Tl3ThSb3Se8 in R-3m by r²SCAN+rVV10 → occupation n_5s per Sb atom 1.9, occupied Sb 5s band center relative to the valence band maximum -8.43 eV, occupation n_5p per Sb atom 2.4, occupation n_4p per Se atom 4.5, occupied Se 4p band center relative to the valence band maximum -2.64 eV
La3MgP2N6 in P-3m1 by r2SCAN → occupation n_5d per La atom 1.4, mean energy of the filled lanthanum 5d states measured from the Fermi level -3.07 eV, occupation n_4f per La atom 0.2, mean energy of the filled lanthanum 4f states measured from the Fermi level -2.08 eV, occupation n_3p per P atom 1.8, mean energy of the filled phosphorus 3p states measured from the Fermi level -4.60 eV
Sc4GeS3 in I4/mmm by r2SCAN → occupation n_3d per Sc atom 1.9, mean energy of the filled scandium 3d states measured from the Fermi level -3.41 eV, occupation n_4s per Ge atom 1.4, mean energy of the filled germanium 4s states measured from the Fermi level -9.08 eV, occupation n_4p per Ge atom 3.4, mean energy of the filled germanium 4p states measured from the Fermi level -2.40 eV
C13H7F4N in P21 by r²SCAN+rVV10 → occupation n_2p per C atom 2.6, occupied C 2p band center relative to the valence band maximum -5.30 eV, occupation n_1s per H atom 0.7, occupied H 1s band center relative to the valence band maximum -6.13 eV, occupation n_2p per N atom 3.5, occupied N 2p band center relative to the valence band maximum -3.77 eV
La6Ge2Se3S in C2/m by r²SCAN+rVV10 → occupation n_5d per La atom 2.0, occupation n_4f per La atom 0.2, mean energy of the filled lanthanum 4f states measured from the Fermi level -2.09 eV, occupation n_4s per Ge atom 1.3, mean energy of the filled germanium 4s states measured from the Fermi level -7.62 eV, occupation n_4p per Ge atom 3.0
V2NiGe in P4/mmm by r2SCAN → occupation n_3d per V atom 4.0, mean energy of the filled vanadium 3d states measured from the Fermi level -1.85 eV, occupation n_3d per Ni atom 8.8, mean energy of the filled nickel 3d states measured from the Fermi level -2.10 eV, occupation n_4s per Ge atom 1.4, mean energy of the filled germanium 4s states measured from the Fermi level -9.77 eV
TlIn5Cl6 in C2/m by r²SCAN+rVV10 → occupation n_6s per Tl atom 1.9, occupied Tl 6s band center relative to the valence band maximum -5.11 eV, occupation n_6p per Tl atom 0.8, occupation n_5s per In atom 1.8, occupied In 5s band center relative to the valence band maximum -2.91 eV, occupation n_5p per In atom 0.9
C4H2Cl2O3 in P-1 by r²SCAN+rVV10 → occupation n_3p per Cl atom 5.0, occupied Cl 3p band center relative to the valence band maximum -3.04 eV